Simulation summary

r2SCAN+rVV10 gives Al$_{3}$LuC$_{3}$ (Pbca) a computed band gap of 0.29 eV. r2SCAN+rVV10 gives InSb4Te7 (P-3m1) a bulk modulus of 33 GPa. G₀W₀@PBEsol gives Sn$_{2}$Cu$_{2}$Ca (C2/m) (start: PBEsol) a lifetime of electrons at 2 eV by G0W0 from PBEsol of 13.1 fs, an inelastic mean free path of electrons at 2 eV by G0W0 from PBEsol of 6.8 nm, a lifetime of holes at 2 eV by G0W0 from PBEsol of 8.6 fs, an inelastic mean free path of holes at 2 eV by G0W0 from PBEsol of 3.3 nm and an inelastic mean free path of electrons at 5 eV by G0W0 from PBEsol of 1.1 nm. rev-vdW-DF2 gives Ba$_{2}$NaO (Cmme) an energy of formation of -1.39 eV per atom. a learned potential predicts that AlGe$_{2}$Bi (I$\bar{4}$2d) (pair: Al Ge) has a cost of the cheapest exchange of two atoms by a learned potential, in cells that it relaxed and DFT didn't of 0.15 eV and a height of the lowest other order in the smallest cells, or in any if it lies clearly below the crystal, by a learned potential, in cells that it relaxed and DFT didn't of -53 meV per atom. r²SCAN predicts that Pd5Te7 (C2/m) has a width of the hyperbolic range of photon energy of 0.00 eV, a chroma C* of 4, a lightness L* of 86, a redness a* of 0.00, a yellowness b* of 4 and a least plasma energy over polarisations of 2.84 eV. an optimally tuned hybrid (PBE-based) predicts that Ga$_{2}$Mg$_{2}$Te$_{2}$Se$_{3}$ (P$\bar{3}$m1) has a tuned share of exact exchange at short range of 35.5 % and a spread of the Wannier function that it's tuned on of 3.24 Å². rev-vdW-DF2 predicts that PrNHCl (P6$_{3}$mc) has an energy of formation of -1.50 eV per atom. r2SCAN+DMFT at 600 K with a fixed double counting, paramagnetic, with an assumed rate for phonons predicts that Fe$_{2}$ScSi$_{2}$ (Pbcm) has a resistivity at 600 K by DMFT of 648 μΩ cm. an optimally tuned hybrid (PBE-based, with a spin-orbit correction) predicts that In3O3(BO3) (Cm) has a computed excess of the least direct gap over the band gap, by the optimally tuned hybrid of 0.10 eV. r²SCAN gives NbTlS$_{2}$ (P$\bar{6}$m2) a density of 7.23 g/cm³, an energy above competing phases of 8 meV/atom, a cohesive energy of 4.64 eV/atom and a states at Fermi level of 0.45 per eV per atom. PBEsol gives Cu$_{2}$TeSe$_{2}$ (C2/m) a volume of 19.7 Å³ per atom. r²SCAN gives Al$_{2}$Ti$_{6}$C (P$\bar{3}$m1) (remark: the magnetic order is undecided) a largest atomic moment of 0.24 μB, a magnetisation of 0.00 T, a size of the spin polarisation at Fermi level of 0.00 % and a lead of parallel spins over the best other order of -3 meV per magnetic atom. r²SCAN predicts that FeLa$_{2}$LiO$_{6}$ (R$\bar{3}$) has a lowest optical vibration at Γ of 64 cm⁻¹. r²SCAN gives SnPb$_{3}$O$_{8}$ (P3$_{2}$21) a volume of 16.4 Å³ per atom. r2SCAN+rVV10 gives the (001) surface of AlSb2Te (P4/mmm) a surface energy of 0.42 J/m².